First-principles data

Compound, Case, Functional, Remark, O 1s XPS binding energy shift (initial-state approximation) referenced to the mean of all O sites in the defect-free film [eV], Initial-state ΔBE(O 1s) vs. the same atom without the defect [eV]
reduced-density amorphous InGaZnO₄ (ρ = 5.53 g cm⁻³), "O atom (bonded to 2 In, 1 Ga and 1 Zn; 3.25 Å from the defect) at an O vacancy holding two H (charge 0; as two H on metals; the missing O was bonded to 1 In, 1 Ga and 1 Zn; nearest metals Zn at 2.6 Å, In at 2.6 Å, Ga at 2.7 Å, Zn at 2.9 Å and Zn at 3.2 Å)", r2SCAN, not checked against measurements; a learned potential made the glass; with the core hole its sign may differ, 0.20, -0.08
a-In–Ga–Zn–O with cation ratio In:Ga:Zn = 2:1:1, "O atom (bonded to 4 In; 3.77 Å from the defect) at interstitial H (charge -1; as a hydroxyl; nearest metals Ga at 2.4 Å, Ga at 2.7 Å, In at 2.7 Å, Ga at 2.8 Å and Ga at 3.1 Å)", r2SCAN, "not checked against measurements; a learned potential made the glass; the structure isn't a minimum in HSE06; it may ionize in a larger cell; metals trap two of the electrons, and in HSE06 such forms are almost never as stable as charge +1; without the cell's charged background, about 0.2 eV higher per unit of positive charge; with the core hole its sign may differ", -0.39, 0.06